Computed values

hybrid DFT (HSE06) predicts that AlPSSe₃ (P1, triclinic) has a computed direct band gap of 2.745 eV.

DFT (PBEsol) gives CdZn₃S₃Te (P3m1, trigonal) (ε_[1-100] = +1.5%, uniaxial) (remark: without LO-TO splitting) a maximum zone-center phonon frequency (no LO-TO splitting) of 329 cm^-1.

DFT (PBEsol) gives Ba₂Pd₃P (Pmm2, orthorhombic) an atomic volume of 24.3 Å3/atom.

DFT (r2SCAN) predicts that Ba₂SrCaAg (P4/mmm, tetragonal) has a mean density of states in a window of roughly ±0.2 eV centred on E_F of 0.976 states/eV per atom, a free-carrier plasma energy averaged over all directions of 2.296 eV, a basal-plane Drude plasma energy ħω_p of 2.360 eV, an intraband plasma frequency ω_p (E ∥ c) of 2.161 eV, a product of resistivity and electron mean free path, averaged over directions of 38.25 10⁻¹⁶ Ω m² and a bulk resistivity × MFP, basal plane of 37.84 10⁻¹⁶ Ω m².

DFT (r2SCAN) gives V5Fe (Cmmm) (remark: without LO-TO splitting) a maximum zone-center phonon frequency (no LO-TO splitting) of 319 cm^-1.

r2SCAN+D4 gives P2Se3 (P-3m1) a computed energy gap of 0.22 eV.

DFT-LDA predicts that LaPdMnGe₂ (I-4m2, tetragonal) (pressure: 10 GPa) has a mean density of states in a window of roughly ±0.2 eV centred on E_F of 0.788 states/eV per atom and a maximum local spin moment of 0.000 μB.

DFT (r2SCAN) predicts that AlBN₂ (P3m1, trigonal) (-0.5% biaxial strain parallel to (0001)) has a lattice constant a of 2.843 Å, a lattice parameter c of 4.656 Å, a ρ of 3.352 g/cm³, a mean nearest-neighbour distance of 1.639 Å, a shortest bond length from Al to its first coordination sphere of 1.792 Å and a maximum first-shell Al–neighbour separation r_max of 1.882 Å.

DFT-LDA gives GaAlN₂ (Pmmn, orthorhombic) (pressure: 2 GPa) a computed energy gap of 2.10 eV.

DFT-LDA predicts that BaNi₂Si (R-3m, rhombohedral) has an atomic volume of 18.6 Å3/atom.

DFT (r2SCAN) predicts that Y₂AgGe (Amm2, orthorhombic) (with the lattice vectors of Y₂AgSi) has a mean density of states in a window of roughly ±0.2 eV centred on E_F of 0.574 states/eV per atom, an average band velocity magnitude at E_F of 2.965 10⁵ m/s, a free-carrier plasma energy averaged over all directions of 2.527 eV and a product of resistivity and electron mean free path, averaged over directions of 31.15 10⁻¹⁶ Ω m².

SevenNet-l3i5+D3(BJ) (machine-learned potential) predicts that BaSb₂B₂O₇ (R32, rhombohedral) has a Voigt–Reuss–Hill shear modulus of 29.80 GPa, a polycrystalline Young's modulus (Hill) of 79.68 GPa, an elastic constant C11 of 154.9 GPa, an elastic constant C12 of 79.10 GPa, an elastic constant C13 of 47.86 GPa and an elastic constant C33 of 102.2 GPa.